First-principles data

Calculations on Rb2MgNiF6 in P4/mmm, tetragonal with r2SCAN+U shifted to the HSE06 gap yield an ordinary refractive index at 589 nm of 1.50 and a refractive index n in the crystallographic c direction at λ = 589 nm of 1.51. Calculations on Pd8In2As in Immm, orthorhombic with r²SCAN yield an average interband ε₂ between 800 and 2500 nm of 37. With r²SCAN, we obtain for ordered Ba0.5Sr0.5AgSF in P4mm, tetragonal a valence-band separation Ev1 − Ev2 of 0.00 eV. Calculations on PrNiGa2 in Cmmm, orthorhombic with r²SCAN yield an average Bader volume of Pr of 21.1 Å^3, an average Bader volume of Ni of 15.9 Å^3 and an average Bader volume of Ga of 19.9 Å^3.